First-principles data

Al2NP [P3m1] by r²SCAN → lowest optical phonon at the zone centre (negative if imaginary) 159.5 cm⁻¹
GeSSeZn [#25] by PET-MAD-S 1.6 (machine-learned potential) → lowest optical phonon at the zone centre (negative if imaginary) -87.64 cm⁻¹
Li2S [#225], with the lattice vectors of Li2Se by GGA-PBE → lowest optical phonon at the zone centre (negative if imaginary) 230.3 cm⁻¹
ZnCr2O4 [Fd-3m], +2.4% biaxial strain in the (001) plane by GGA-PBEsol (remark: not the ground state) → lowest optical phonon at the zone centre (negative if imaginary) 159.4 cm⁻¹